1. YPd$_{9}$In$_{2}$ [P4/mmm], neutral O interstitial defect, supercell of 24 atoms: r²SCAN largest shift of a host atom 0.119 Å
2. MgZn$_{2}$Se$_{3}$ [I$\bar{4}$m2], neutral Cu interstitial defect, supercell of 30 atoms: r²SCAN largest shift of a host atom 0.102 Å
3. NaBiHf$_{2}$O$_{6}$ [Imm2], neutral Na self-interstitial, supercell of 30 atoms: r²SCAN largest shift of a host atom 1.069 Å
4. BaHfSe3 [Cmcm], neutral H interstitial, 30-atom cell: r²SCAN largest shift of a host atom 0.265 Å
5. ordered Cs$_{0.5}$Rb$_{0.5}$Li$_{2}$Sb [Pmm2], neutral Rb self-interstitial, supercell of 32 atoms: r²SCAN largest shift of a host atom 1.631 Å
6. BeZn$_{6}$S$_{4}$Te$_{3}$ [Cm], neutral Be self-interstitial, supercell of 28 atoms: r²SCAN largest shift of a host atom 2.001 Å
7. Pd$_{3}$CuO$_{6}$ [Cmmm], neutral Cu self-interstitial, supercell of 30 atoms: r²SCAN largest shift of a host atom 1.119 Å
8. Zr$_{5}$In$_{3}$ [P6$_{3}$/mcm], neutral O interstitial defect, supercell of 32 atoms: r²SCAN largest shift of a host atom 0.080 Å
9. Au$_{3}$Ag$_{7}$In$_{2}$ [P3m1], neutral Au self-interstitial, supercell of 48 atoms: r²SCAN (remark: doubtful: the cell, or its vacuum, may be too small for this result) largest shift of a host atom 1.963 Å
10. Cu$_{2}$Te [C2/m], neutral Te self-interstitial, supercell of 24 atoms: r2SCAN+D3(BJ) largest shift of a host atom 2.286 Å
11. FrAgGeF$_{6}$ [P312], neutral Ag self-interstitial, supercell of 27 atoms: r²SCAN largest shift of a host atom 0.337 Å
12. Fe3Al [Fm-3m], neutral O interstitial, 32-atom cell: r²SCAN largest shift of a host atom 0.401 Å
13. Ga3Al3P4Sb2 [Cm], neutral Ga interstitial, 36-atom cell: r²SCAN largest shift of a host atom 0.182 Å
14. double perovskite MgLa$_{2}$GeO$_{6}$, neutral vacant O site, supercell of 30 atoms: r²SCAN largest shift of a host atom 0.308 Å
15. PbPdF$_{4}$ [I4/mcm], neutral Pd self-interstitial, supercell of 24 atoms: HSE largest shift of a host atom 0.199 Å
16. TiSn$_{3}$S$_{7}$Se [R3m], neutral Se self-interstitial, supercell of 24 atoms: r²SCAN largest shift of a host atom 2.368 Å